According to DFT-r2SCAN, PdTl6 [P4/mmm] has a DOS near EF (about ±0.4 eV) of 0.459 states/eV per atom.
At the DFT-PBEsol level, Ta5Ru3 [P4/mmm] shows a DOS near EF (about ±0.4 eV) of 0.979 states/eV per atom.
According to r2SCAN+D3(BJ), a V_Y (q = 0) center (next to 1 Cu and 6 Pd) in Y4Pd3Cu [Pmm2] (supercell size: 32 atoms) has a DOS near EF (about ±0.4 eV) of 0.646 states/eV per atom.
At the DFT-r2SCAN level, Ti3Au5 [P4/mmm] shows a DOS near EF (about ±0.4 eV) of 0.631 states/eV per atom, a DOS spin polarization near EF of 28.44 % and a largest atomic spin magnetic moment of 0.786 μB.
According to HISS, a V_P (q = 0) center in Pa3P4 [I-43d] (supercell size: 28 atoms) has a DOS near EF (about ±0.4 eV) of 0.749 states/eV per atom.
At the WC level, La2Au4CuGa3 [P-4m2] shows a DOS near EF (about ±0.4 eV) of 0.551 states/eV per atom.
According to DFT-HSE06, Mn substituting for Co (site 2 of 3) in RuCo5Cu2 [P-6m2] (20% Mn) has a DOS near EF (about ±0.4 eV) of 0.396 states/eV per atom, a DOS spin polarization near EF of -32.38 %, a total spin moment ms of the cell of 11.86 μB and a largest atomic spin magnetic moment of 3.584 μB.
According to vdW-DF-cx, Hf2ZrAl [P4/mmm] has a DOS near EF (about ±0.4 eV) of 0.804 states/eV per atom.
At the HISS level, PtNi2Si3 [R3m] shows a DOS near EF (about ±0.4 eV) of 0.306 states/eV per atom.
At the rev-vdW-DF2 level, AuGeP2 [I-42d] shows a DOS near EF (about ±0.4 eV) of 0.432 states/eV per atom.
At the MS1 level, a neutral Ti interstitial in Ti4Zr2C5 [R-3m] (33-atom cell) shows a DOS near EF (about ±0.4 eV) of 0.492 states/eV per atom.
At the rev-vdW-DF2 level, a Li_Pd center (site 1 of 3) in Sr2Pd4ZnP3 [C222] (1 out of 12) shows a DOS near EF (about ±0.4 eV) of 0.446 states/eV per atom.